Calculated properties

| formula | symmetry | case | theory | remark | result |
|---|---|---|---|---|---|
| Ag<sub>5</sub>Ba | P6/mmm, no. 191 | after r2SCAN structural relaxation | HSE06 + Boltzmann transport with a constant mean free path | not checked against measurements | transverse orbital magnetoresistance Δρ/ρ (averaged over three axes, with field times mean free path at 100 T nm) 3.9 %; transverse orbital magnetoresistance Δρ/ρ (averaged over three axes, with field times mean free path at 1000 T nm) 70 %; longitudinal orbital magnetoresistance Δρ/ρ (averaged over three axes, with field times mean free path at 100 T nm) 2.0 %; longitudinal orbital magnetoresistance Δρ/ρ (averaged over three axes, with field times mean free path at 1000 T nm) 32 % |
| Br<sub>2</sub> on O-precovered Ir(111) (quarter monolayer, fcc hollows, 2×2 periodicity) | - | molecular adsorption, coverage 0.98 nm⁻² | RPBE | not checked against measurements; at best metastable, as a reacted form is lower in r2SCAN+rVV10 | adsorption energy (negative if bound) -0.48 eV |
| CHCCHCHCHC/Rh(211) adsorption system | - | - | optB88-vdW//rev-vdW-DF2 | the same calculation in rev-vdW-DF2 missed its lab check | formation energy (against CH4(g) and H2(g)) 5.13 eV |
| diamond cubic Si | Fd-3m, no. 227 | tantalum interstitial defect, charge +1, spin 1, about C3v symmetry, nucleus: Si with 4 Si at 2.33 to 2.36 Å, 4.82 Å from the atom with the most spin, mean of 3 alike | HSE06 | the ground state is unsure; sensitive to the k-mesh; the isotropic part lacks core polarization | isotropic ²⁹Si hyperfine coupling a -16.2 MHz; axial ²⁹Si hyperfine coupling b (A∥ = a + 2b) -1.67 MHz |
| reaction Ti(cyclo[CCHCHCHCH])* → Ti* + cyclo[CCHCHCHCH]* on Si-terminated TiSi(210) (axes b < c < a) | - | - | rev-vdW-DF2 | this method puts whole depositions too far uphill | reaction energy (each species adsorbed separately) 1.26 eV |
| the gas-phase insertion ScCl3 + SiH2 → Sc(SiH2Cl)Cl2 | - | - | ωB97X-D3(BJ) | the bond is only partly broken in the product | Sc-Cl distance (broken bond, in the product) 2.47 Å; Sc-Cl Mayer bond order (broken bond, in the product) 0.55; Sc-Si distance (new bond in the product) 2.62 Å; Sc-Si Mayer bond order (new bond in the product) 0.74; Si-Cl distance (new bond in the product) 2.26 Å; Si-Cl Mayer bond order (new bond in the product) 0.71 |
| amorphous InGaZnO4 of low density (4.75 g/cm³) | - | Ga atom (bonded to 4 O; 3.81 Å from the defect) at an O vacancy (charge 0; the missing O was bonded to 1 In and 1 Ga; nearest metals In at 1.6 Å, Ga at 1.6 Å, In at 3.2 Å, Zn at 3.6 Å and Ga at 3.8 Å) | r2SCAN | such values missed their lab check; a learned potential made the glass | quadrupole coupling C_Q of ⁷¹Ga 19.9 MHz; field-gradient asymmetry η 0.82 |
| hydroxylated monoclinic HfO2(-111), with 2.3 terminal OH and 2.3 bridging OH per nm² | - | band of the bend of OH bonded to two Hf (the higher in wavenumber of 2 such; one mode per cell) at the reacting site after the step O-H* + SiMe2(NMe2)2 → O-SiMe2(NMe2)* + HNMe2, 1.3 nm² cell | PBEsol | not checked against measurements; the product may have lower forms | infrared intensity (per cell, field normal to the surface) 0.0 km/mol |
| silanol-terminated SiO<sub>2</sub> (α-cristobalite, (101) face) with 4.9 single ≡Si–OH sites per nm² | - | O atom (in C6H20Hf2N3O3; bonded to H and 2 Hf) of the adsorbed product of the step Hf-O-H* + Hf(NMe2)4 → Hf-O-Hf(NMe2)3* + HNMe2 (earlier: HfCl4 binds at O-H and loses Cl as HCl, then H2O replaces the grafted group's Cl with OH, releasing HCl (three times)), surface coverage 0.61 nm⁻² | r²SCAN on r²SCAN+rVV10 geometries | the product may have lower forms | Bader charge of O (ground state) -1.33 e; Bader charge of O (with the core hole, counting its charge) -0.83 e; adsorbate's gain of Bader electrons with the core hole (which overstates the charge transfer) 0.13 |
| non-crystalline Al<sub>2</sub>O<sub>3</sub> with 7.2 surface OH groups per square nanometer | - | MoOF4 adsorbed, cell footprint 1.11 nm² | ωB97M-V//r²SCAN+rVV10 | not checked against measurements; one patch of a glass that a learned potential made; the reference surface relaxed to a lower form; the slab has a lower form | molecular adsorption energy (negative if bound) -2.03 eV |
| SiHI* dissociation to SiI* + H* at the (111) surface of copper | - | - | harmonic transition-state theory on optB88-vdW//rev-vdW-DF2 | the same calculation in rev-vdW-DF2 missed its lab check on barriers | log10 of the forward rate constant in s⁻¹ (200 °C) 8.4; log10 of the forward rate constant in s⁻¹ (300 °C) 9.2; log10 of the forward rate constant in s⁻¹ (400 °C) 9.7; log10 of the backward rate constant in s⁻¹ (300 °C, per site at unit coverages) 10.5 |
| cubic BAs | F-43m | Ru on B's site | r²SCAN with HSE06 band edges | unreliable, as a larger cell changes the relaxation energy greatly | mean phonon energy (hole capture at charge 0) 32 meV |
| (111) SrF<sub>2</sub> | - | reaction Sr* + F* + CH3OH(g) → Sr(OCH3)* + HF(g) at a top Sr atom (originally bonded to 7 F), simulation cell with a 1.29 nm² cross-section parallel to the surface | ωB97M-V//r²SCAN+rVV10 | not checked against measurements | reaction energy of the ligand's uptake 0.88 eV |
| Cs + Re system (two neutral atoms in free space) | - | best candidate found for the electronic ground state | scalar-relativistic r²SCAN | - | highest occupied orbital energy (1.5 Å apart) -3.97 eV; highest occupied orbital energy (1.6 Å apart) -3.83 eV; highest occupied orbital energy (1.8 Å apart) -3.99 eV; highest occupied orbital energy (2 Å apart) -3.81 eV; highest occupied orbital energy (2.2 Å apart) -3.54 eV; highest occupied orbital energy (2.4 Å apart) -3.27 eV |
| SiHMe3 adsorbed on a free monolayer of MoS2, with one top S in 16 missing | - | molecular adsorption, coverage 0.72 nm⁻² | r²SCAN+rVV10 | - | shortest nonbonded distance from adsorbate H to surface Mo 3.53 Å |
| AlRu | Pm-3m, no. 221 | (211)-oriented surface, 15.8 Å thick slab, relaxed (1×1) surface cell, cleaved between planes 1.22 Å apart, both surfaces terminated by Ru and Al | r2SCAN | r2SCAN probably overstates the clean faces' magnetism | work function 4.6 eV |
| extra Ga atom in amorphous fluorosilicate glass (SiOF) with 7% F | - | defect charge +1, ensemble average over cells | r2SCAN | the glass is a bond-switching model | Bader charge of Ga (at the transition state of migration) 0.89 e; net spin moment (at the transition state of migration) 0 μB; distance from Ga to its nearest atom (at the transition state of migration) 2.38 Å; strain energy of the glass (at the transition state of migration) 0.68 eV |
| the gas-phase ion-pair formation e⁻ + Ge(OH)(OiPr) → Ge(OiPr)⁺ + OH⁻ + e⁻ | - | - | r²SCAN-D4//ωB97X-D3(BJ) | not checked against measurements | thermochemical threshold energy at 0 K 9.17 eV |
| breakdown of CH<sub>3</sub>CHCHN(CH<sub>3</sub>)CH<sub>3</sub> already adsorbed on Ni/Si-terminated NiSi(111) into N(CH<sub>3</sub>)<sub>2</sub>* and CH<sub>3</sub>CHCH* | - | - | RPBE//rev-vdW-DF2 | - | activation barrier from the adsorbed reactant 0.81 eV; energy of the transition state relative to the gas-phase reactant 0.35 eV |
| Al(C2H5)2Cp adsorbed on Al/Ni-terminated NiAl(110) | - | - | r²SCAN+rVV10//rev-vdW-DF2 | the same calculation in rev-vdW-DF2 missed its lab check on binding energies; some starts fell apart, so it may be short-lived | harmonic free energy of adsorption at 10 Pa (200 °C) -0.25 eV; harmonic free energy of adsorption at 10 Pa (300 °C) 0.06 eV; harmonic free energy of adsorption at 10 Pa (400 °C) 0.37 eV |
| MoO(OH)I2 adsorbed on Mo(111) | - | - | r²SCAN+rVV10//rev-vdW-DF2 | the same calculation in rev-vdW-DF2 missed its lab check | formation energy (against Mo(s), HI(g), H2O(g) and H2(g)) -8.46 eV |
| removal of one fluorine atom from an isolated VO<sub>2</sub>F molecule to leave VO<sub>2</sub> | - | - | PBE0-D3(BJ)//ωB97X-D3(BJ) | not checked against measurements | bond dissociation energy at 0 K 5.49 eV |
| aqueous conversion of [Zr(C2H3O2)(OH)4(H2O)]⁻ (distorted octahedral, singlet, ligand bound by 1 carboxyl O) to [Zr(C2H3O2)(OH)4]⁻ (octahedral, singlet, ligand bound by 2 carboxyl O) | - | balanced by liquid water; ligand, in any protonation state: acetate | LC-ωPBE-D3(BJ)/SMD//B3LYP-D4 with no outer waters | not checked against measurements | standard Gibbs energy change at 25 °C -0.9 kJ/mol |
| Ge:B (Fd-3m, [B] = 3.4×10²⁰ cm⁻³, 0.781% of Ge sites) | - | periodic dopants in charge state q = 0, undoped lattice parameters from r2SCAN, w/o SOC, CB edge taken as E<sub>c</sub>(L) | TASK on r²SCAN geometries | not checked against measurements | Fermi level below the valence band edge (undoped host with as many holes in jellium) 0.235 eV |
| gas-phase DEA reaction RuH(CO)<sub>3</sub> + e⁻ → Ru(CO)<sub>3</sub> + H⁻ | - | - | ωB97M-V//ωB97X-D3(BJ) | not checked against measurements | thermochemical threshold energy at 0 K 2.02 eV |
| MoN | Pnma, no. 62 | vacancy-assisted cobalt migration, Mo-site substitution plus Mo vacancy, b < c < a cell convention, element-rich limits at the elemental phases or spontaneous vacancy onset, ignoring other compounds | PBEsol on r²SCAN geometries | the same calculation in r2SCAN missed its lab check; the perfect host can distort, which makes this less sure; diffusion in real samples may be far faster | activation energy of diffusion with equilibrium vacancies (Mo-rich) 3.42 eV; activation energy of diffusion with equilibrium vacancies (N-rich) 2.35 eV |
| Nb on Mo's site beside a vacancy of Te in free-standing monolayer 2H-MoTe2 | - | - | r²SCAN+rVV10 | such values missed their lab check | transition level above valence band (0/-1) 0.40 eV; transition level below conduction band (0/-1) 0.78 eV; transition level relative to the vacuum level (0/-1) -4.68 eV; transition level above valence band (-1/-2) 1.67 eV; transition level below conduction band (-1/-2) -0.50 eV; transition level relative to the vacuum level (-1/-2) -3.41 eV |
| attack by water, facilitated by aqueous H<sub>2</sub>PO<sub>4</sub>⁻, that cleaves the Si–N linkage of a Si(NH<sub>2</sub>)<sub>3</sub>-NHSiH<sub>3</sub> cluster representing silicon nitride | - | associative pathway, 3 additional explicit waters, etchant concentration 1 mol/L | LC-ωPBE-D3(BJ)/SMD//B3LYP-D4 | this method missed its lab check | Gibbs energy of the third intermediate relative to the separated reactants (adduct, 25 °C) -26.0 kJ/mol; Gibbs energy of the fourth transition state relative to the separated reactants (Si-N breaks, 25 °C) -6.2 kJ/mol; Gibbs energy of the product complex relative to the separated reactants (25 °C) -23.3 kJ/mol |
| h-BN | - | carbon interstitial defect | DD-RSH-CAM | - | distance from the C atom to its nearest neighbour, N (charge +2) 1.33 Å; distance from the C atom to its nearest neighbour, N (charge +1) 1.40 Å; distance from the C atom to its nearest neighbour, N (charge 0) 1.43 Å; distance from the C atom to its nearest neighbour, B (charge -1) 1.51 Å; distance from the C atom to its nearest neighbour, B (charge -2) 1.50 Å |
| AlMe3 adsorbed on fluorinated β-Ga2O3(010), with 2.9 terminal F and 8.7 bridging F per nm² | - | molecular adsorption, coverage 0.73 nm⁻² | ωB97M-V//r²SCAN+rVV10 | not checked against measurements; partly dissociated, with a bond stretched by over 18%; the surface is metastable, as it has a lower form; at best metastable, as a reacted form is lower in r2SCAN+rVV10 | adsorption energy (against half a free Al2Me6 molecule) -1.62 eV |
| wurtzite AlN with a nitrogen vacancy at a 180° domain wall on the (11-20) plane | - | armchair IDB, q = +1, 107 Å² of boundary per defect | LDA on r²SCAN+rVV10 geometries | not checked against measurements; uncorrected for its images' field, which can attract the wall | binding energy to the wall (positive if they attract) 0.212 eV; size of its energy difference between the two domains 0.000 eV |
| elementary step *Ti(NH<sub>2</sub>)Br<sub>4</sub> → *Ti(HBr)(NH)Br<sub>3</sub> on the N/Ti-terminated (100) surface of TiN | - | - | optB88-vdW//rev-vdW-DF2 | this method puts whole depositions too far uphill | reaction energy (each species adsorbed separately) 1.23 eV |